Simulation summary

DFT-HSE06 predicts that monoclinic PbSeO4 has a formation energy of -0.93 eV per atom. In experiments on it, the formation enthalpy is -148 kcal/mol, or -1.07 eV/atom (single crystal, 298 K).